DFT results

We ran r2SCAN meta-GGA on IrPtB (P21/m) and found that its mean interband ε2 from 800 to 2500 nm is 34.

When Ag1 Au12 Zn3 (P4/mmm, #123) is calculated with r2SCAN meta-GGA, the mean interband ε2 from 800 to 2500 nm is 28.

We ran r2SCAN meta-GGA on RuRh4Pt4 (I4/mmm) and found that its mean interband ε2 from 800 to 2500 nm is 97.

When Li1 P2 Pd1 Sr1 (I-4m2, #119) is calculated with r2SCAN meta-GGA, the mean interband ε2 from 800 to 2500 nm is 5.8.

We ran r2SCAN meta-GGA on As2 Co1 Cr1 (P-3m1, #164) and found that its mean interband ε2 from 800 to 2500 nm is 21.

When C1 Se3 Ti3 (P2_1/m, #11) is calculated with r2SCAN meta-GGA, the mean interband ε2 from 800 to 2500 nm is 15.

We ran r2SCAN meta-GGA on Pt7 Sb4 Sm3 (C2/m, #12) and found that its mean interband ε2 from 800 to 2500 nm is 26.

When Al1 Pt2 Sr1 Ti1 (I-4m2, #119) is calculated with r2SCAN meta-GGA, the mean interband ε2 from 800 to 2500 nm is 25.

When Ge2 Hf2 Pd1 Zn1 (Pmc2_1, #26) is calculated with r2SCAN meta-GGA, the mean interband ε2 from 800 to 2500 nm is 29.

When Sc3 Si3 Zr2 (P6_3/mcm, #193) is calculated with r2SCAN meta-GGA, the mean interband ε2 from 800 to 2500 nm is 21.

We ran r2SCAN meta-GGA on Co1 Ir3 Si4 Zr2 (P-4m2, #115) and found that its mean interband ε2 from 800 to 2500 nm is 29.

We ran r2SCAN meta-GGA on Ge4 La1 Pd6 (P-6m2, #187) and found that its mean interband ε2 from 800 to 2500 nm is 39.